zero-bias junction of FE Hf0.5Zr0.5O2(001) (Pca2_1) with Ti-terminated TiN(111) on both sides, 8 cation planes (ordered alloy), rock-salt TiN under strain to fit the film, abrupt single-domain interfaces, polarization taken relative to cubic fluorite, Al for the metal of the electrode's first plane at the top interface, polarized toward the top interface | TASK on r2SCAN+rVV10 geometries (remark: the same calculation in HSE06 missed its lab check; electrons in the film probably pin an interface's barrier; the film became distorted at an interface) | electron Schottky barrier height with polarization pointing away from the interface 1.18 eV | n-type Schottky barrier with polarisation pointing towards the interface 0.38 eV | p-type SBH (polarization away from the interface) 4.15 eV | φBp at the interface where P points from the film into the electrode 4.95 eV